Q: What does RPBE on r²SCAN geometries give for sodium impurity atoms dissolved in V2N (P-31m) (rich limits set by the pure elements or spontaneous vacancies, ignoring other compounds) (remark: not checked against measurements)?
A: The equilibrium Ea for interstitial diffusion from the ground-state site, V-rich is 4.65 eV and the equilibrium Ea for interstitial diffusion from the ground-state site, N-rich is 5.92 eV.

Task: estimate the r²SCAN result for a substrate-free layer, 1.11 nm thick, parallel to the (001) plane of NiSi (Pnma) (16 atomic layers, both faces Si-terminated and cut 0.59 Å above the next Ni layer, with 5.9 N atoms/nm² adsorbed in an ordered layer on the top face).
Answer: vertical distance of nitrogen above the slab's uppermost atom 0.57 Å, shortest N–Si adsorbate–substrate distance 1.77 Å and shortest N–Ni adsorbate–substrate distance 2.09 Å

Task: estimate the LAK on r²SCAN geometries result for an O atom (bonded to 3 In and 1 Zn; 2.88 Å from the defect) at interstitial H (charge +1; as a hydroxyl; nearest metals Zn at 2.5 Å, In at 2.6 Å, In at 2.6 Å, In at 3.3 Å and Zn at 3.4 Å) in amorphous In-Ga-Zn oxide (In:Ga:Zn = 4:1:1) (remark: such values missed their lab check; a learned potential made the glass).
Answer: ¹⁷O quadrupole coupling C_Q (eQV_zz/h) -1.46 MHz

Q: What does HSE give for an N dangling bond (backed by two Si) near the interface of Si3N4 on GaN(1-100) (3.4 Å into the amorphous Si3N4 from interface 2, total charge 0, reaction: N• + H2 → N-H + H) (remark: one path at one site in one model; the released atom ends up bonded, not free; more than one step, with one saddle converged; not checked against measurements)?
A: The transition-state energy relative to the isolated neutral dangling bond and gas-phase H2 is 0.66 eV.

Task: estimate the transition-state theory with Eckart tunneling on ωB97M-V//ωB97X-D3(BJ) result for the gas-phase reaction Rh(Me-amd)(CO)2 + Cl2 → Rh(Me-amd)Cl2(CO)2 (Me-amd: N,N'-dimethylacetamidinate) (remark: this method missed its lab check on rates; spin-contaminated; may be far slower at low pressure).
Answer: log10 P_rxn (per collision, T = 100 °C, high-pressure limit) -8.1, log10 P_rxn (per collision, T = 200 °C, high-pressure limit) -7.3, log10 P_rxn (per collision, T = 300 °C, high-pressure limit) -6.8 and log10 P_rxn (per collision, T = 400 °C, high-pressure limit) -6.4

Task: estimate the r²SCAN+rVV10 result for WO3(001) (monoclinic, initially bare) after O → S substitution at 0.9 nm⁻² (1.08 nm² cell).
Answer: pre-modification mean Bader charge of surface W that becomes bonded to 1 added S 3.12 e, post-modification mean Bader charge of surface W bound to 1 added S 2.79 e, average initial length of the W–O back bonds left unbroken by the modification, for surface W atoms that bond to 1 added S 2.007 Å and mean bond distance from surface W carrying 1 added S to its back-bonded O neighbors, intact bonds, after modification 2.011 Å

Q: What does PBE0-D3(BJ)/SMD//B3LYP-D4 give for aqueous Si-Ge scission with F⁻ as the etching species (Si(SiH3)2(OH)-GeH3 cluster for SiGe) (3 further explicit waters, etchant at 1 mol/L, associative path) (remark: this method missed its lab check; a lower path may exist; ωB97M-V's barriers for Ge and SiGe are far above those from measured etch rates)?
A: The Gibbs free energy barrier at 25 °C (largest rise from the reactants or any preceding minimum) is 53.6 kJ/mol and the common logarithm of the transition-state theory (TST) rate per bond per second in 1 molar etchant at 25 °C is 3.4.

Q: What does r²SCAN give for Cu diffusion along the coincidence interface of Ru(0001) with Ti-terminated TiN(111) (matched at 16:13 surface cells, rotated by 13.9°, TiN strained by 0.3% and 0.3%) (remark: this method missed its lab check; an idealized interface)?
A: The energy of substitutional Cu above the most favourable Cu configuration there is 0.00 eV and the energy of the Cu–vacancy complex on Ru sites above the most stable Cu configuration there is 1.56 eV.

Task: estimate the r²SCAN result for an O atom (bonded to 1 In and 3 Zn at 1.93 to 2.21 Å) in amorphous indium-zinc oxide (1:2 In:Zn) (defect-free, quenched sample 7) (remark: such values missed their lab check; a learned potential made the glass).
Answer: ¹⁷O quadrupole coupling C_Q (eQV_zz/h) -1.36 MHz and quadrupolar asymmetry 0.56

Task: estimate the RPBE result for Al replacing Si at the coincidence-lattice interface between Si-terminated CoSi2(111) and N-terminated TaN(0001) in the WC structure (one solute atom per 0.86 nm², matched at 7:12 surface cells, rotated by 10.9°, TaN strained by -2.2% and -2.2%) (remark: the same calculation in r2SCAN missed its lab check; an idealized interface, with no sites tried inside the TaN; a lower structure may exist; the clean interface may be only metastable; the conductor would break within itself first; the fracture surfaces are metastable).
Answer: Rice-Wang embrittlement energy per solute atom, signed negative for embrittlers and positive for cohesion enhancers, solute ending up on the TaN fracture surface 0.05 eV

Task: estimate the ωB97M-V/SMD//B3LYP-D4 with no outer waters result for the aqueous conversion of [Ru(C3H2O4)2(H2O)2]²⁻ (octahedral, singlet, ligand bound by 4 carboxyl O) to [Ru(C3H2O4)2(H2O)3]²⁻ (octahedral, singlet, ligand bound by 3 carboxyl O) (balanced by liquid water; ligand, in any protonation state: malonate) (remark: not checked against measurements).
Answer: standard Gibbs energy change at 25 °C 18.9 kJ/mol

Q: What does r²SCAN give for an O atom (bonded to 3 Hf at 1.95 to 2.21 Å; 3.3 Å from the defect's centre; 4.3 Å into the amorphous HfO2 from the electrode's outer plane) at Cl on O's site (2.4 Å into the amorphous HfO2 from the electrode's outer plane) in a stack of metal-insulator-metal stack of amorphous HfO2 and amorphous SiO2 with TiN(001) electrodes (oxygen excess of 1.7 nm⁻²) (remark: one small model of the interface; the stack has a lower, rebuilt form; includes a wider rearrangement of the stack)?
A: The ground-state Bader charge of O is -1.31 e and the on-site electron population difference, core-hole state minus ground state, in bands within ~1 eV of EF is 0.01.